With AM05, we obtain for Cd substituting for Al (3-fold site) in Mg3FeAl9Si5 (space group P-62m) (1 in 18) (remark: doubtful: it includes the strain energy of another functional's geometry) a ΔE_sub of 0.91 eV.

With DFT-LDA, we obtain for ordered NbAs₀.₅P₀.₅ (space group #8) an electronic density of states near the Fermi level (within about 0.4 eV) of 0.296 states/eV per atom.

With PET-OMAD-S (machine-learned potential), we obtain for ordered BaSe₀.₇₅Te₀.₂₅ (space group #139) a Hill-averaged shear modulus G_H of 19.03 GPa, a Young's modulus E in the Hill approximation of 48.50 GPa, an elastic stiffness coefficient c11 of 83.70 GPa, an elastic stiffness coefficient c12 of 11.46 GPa, an elastic stiffness coefficient c13 of 11.57 GPa and an elastic stiffness coefficient c33 of 85.34 GPa.

Calculations on Ge substituting for Tl in Li₃Tl (space group #225) (substitution level 1/8) with hybrid DFT (HSE06) yield an electronic density of states near the Fermi level (within about 0.4 eV) of 0.329 states/eV per atom.

With DFT (PBEsol), we obtain for the (100) surface of ZrCoCu2 (space group I4/mmm) (5.4 Å film) a WF of 4.30 eV.

With PET-OMat-S (machine-learned potential), we obtain for PdPt₃Au₂Zn₂ (space group #107) a Hill-averaged shear modulus G_H of 41.92 GPa, a Young's modulus E in the Hill approximation of 116.2 GPa, an ω_max(Γ) of the simulation cell of 207.2 cm-1, an enthalpy of mixing ΔH_mix from the P4/mmm end members Pd₂AuZn and Pt₂AuZn of -0.369 meV atom⁻¹, a VRH Poisson's ratio of 0.385 and a v_L (polycrystal) of 3.727 km/s.

With r²SCAN+SOC, we obtain for a neutral Sb vacancy in Ga₄NP₂Sb (space group #25) (32-atom supercell) an electronic density of states near the Fermi level (within about 0.4 eV) of 0.137 states/eV per atom.

With DFT-LDA, we obtain for CoCuAl (space group #11) (remark: doubtful: it includes the strain energy of another functional's geometry) an E_form of -0.13 eV atom⁻¹.

Calculations on anticotunnite cesium sulfide with hybrid DFT (HSE06) yield a calculated E_g (direct) of 3.080 eV.

Calculations on a neutral Ru antisite on the Sn site in ZrRu₂Sn (space group #225) (32-atom supercell) with DFT (r2SCAN) yield an average outward displacement of the defect's nearest neighbors of -0.035 angstrom and a max. displacement of host atoms of 0.037 angstrom.

With DFT (r2SCAN), we obtain for Sr substituting for Ba in BaMg₅Al₂ (space group #71) (Sr doping level: 12.5%) a cell parameter a of 4.577 angstrom, a lattice parameter b of 8.341 angstrom, a c-axis lattice parameter of 10.96 angstrom, a mean dopant–neighbour distance over the 4 closest atoms of 3.513 angstrom and a per-atom volume change ΔV/V_0 of -0.354 %.

Calculations on Zr₃Co₂Ga₄ (space group #12) with MACE-MPA-0 (machine-learned potential) yield a softest optical mode frequency at q = 0 (negative if unstable) of 74.27 cm-1.

Calculations on a neutral S antisite on the P site in RbPS₃ (space group #71) (40-atom supercell) with DFT (r2SCAN) yield a total spin moment m_s of the cell of 1 μ_B and a largest single-site spin moment (m_max) of 0.204 μ_B.

Calculations on the (10-10) surface of Sr5Mg (space group P-62m) (6.1 Å film) with BLYP yield a WF of 0.71 eV.

Calculations on a neutral P self-interstitial in Y₈As₃PS₃ (space group #166) (30-atom supercell) with hybrid DFT (HSE06) yield an electronic density of states near the Fermi level (within about 0.4 eV) of 0.283 states/eV per atom.

Calculations on a neutral Ni vacancy in Pd2NiZn (space group P4/mmm) (32-atom cell) with DFT (r2SCAN) yield an electronic density of states near the Fermi level (within about 0.4 eV) of 0.638 states/eV per atom, a spin polarization near the Fermi level of -61.70 %, a total spin moment m_s of the cell of 6.34 μ_B and a largest single-site spin moment (m_max) of 0.934 μ_B.

With DFT (PBEsol), we obtain for a neutral Cd vacancy (next to 1 S and 3 Se) in Cd2Hg2SSe3 (space group Pm) (32-atom cell, from the pure elements) a formation enthalpy of 2.97 eV.

With DFT (r2SCAN), we obtain for a neutral F vacancy in KTe₃O₆F (space group #148) (44-atom supercell) a total spin moment m_s of the cell of 1 μ_B and a largest single-site spin moment (m_max) of 0.033 μ_B.

Calculations on a (112̄0)-oriented surface of SrIrZnSn (space group #160) (8.8-Å-thick slab) with DFT (r2SCAN) yield a surface energy γ of 0.96 J/m².

Calculations on the (110) surface of Ba3LaAg4 (space group P4/mmm) (8.3 Å film) with HISS yield a WF of 2.53 eV.

With DFT (PBEsol), we obtain for a (010)-oriented surface of V₅Pd (space group #12) (9.1-Å-thick slab) an electronic density of states near the Fermi level (within about 0.2 eV) of 1.285 states/eV per atom.

Calculations on Na substituting for Ge (6-fold site) in gamma-germanium nitride (space group #227) (substitution level 1/12) with DFT (r2SCAN) yield a total spin moment m_s of the cell of 3 μ_B and a largest single-site spin moment (m_max) of 0.405 μ_B.

Calculations on a neutral H vacancy (6-fold site) in a sheet of LaH₂Cl (72 atoms per supercell, pure elements as reference) with MACE-MPA-0 (machine-learned potential) yield a formation enthalpy of 0.41 eV.

With HSE12s, we obtain for a (110)-oriented surface of TiRh₅Ga₄ (space group #123) (6.2-Å-thick slab) a WF of 4.65 eV.

With PET-OMat-S+D3(BJ) (machine-learned potential), we obtain for Ti4Pt4AlInSb2 (space group I-4) a Hill-averaged shear modulus G_H of 60.44 GPa, a Young's modulus E in the Hill approximation of 159.7 GPa, an ω_max(Γ) of the simulation cell of 331.9 cm-1, a VRH Poisson's ratio of 0.321, a v_L (polycrystal) of 4.807 km/s and a polycrystalline shear wave velocity of 2.469 km/s.

Calculations on Sr4CaTe5 (space group I4/mmm) with r²SCAN+D4 yield a hole effective mass m_h* harmonically averaged over directions of 0.381 mₑ.

Calculations on NaAlSe₂ (space group #15) with DFT (PBEsol) yield an atomic volume of 24.0 Å³/atom.

Calculations on a (112̄0)-oriented surface of HfTiPd₄Al₂ (space group #187) (4.2-Å-thick slab) with HISS yield a WF of 4.52 eV.

Calculations on In substituting for Sn (5-fold site) in SrRh₂Sn₂ (space group #67) (substitution level 1/12) with hybrid DFT (HSE06) yield an electronic density of states near the Fermi level (within about 0.4 eV) of 0.402 states/eV per atom.

Calculations on a (100)-oriented surface of Hf₅N₄ (space group #87) (10.6-Å-thick slab) with BLYP yield an electronic density of states near the Fermi level (within about 0.2 eV) of 0.480 states/eV per atom.

With PET-MAD-S 1.6 (machine-learned potential), we obtain for a (001)-oriented surface of SrMg₄Ag₂ (space group #136) (4.6-Å-thick slab) a surface energy γ of 0.82 J/m².

With DFT-LDA, we obtain for a (112̄0)-oriented surface of NaLuSe₂ (space group #166) (10.0-Å-thick slab) a conduction band minimum below the vacuum level of 3.34 eV.